DFT results

| crystal | symmetry | case | theory | minimum Lu–Lu separation [Å] |
|---|---|---|---|---|
| Y7LuAsP3Te4 | C2/m, monoclinic | well-separated dopants | DFT-r2SCAN | 5.530 |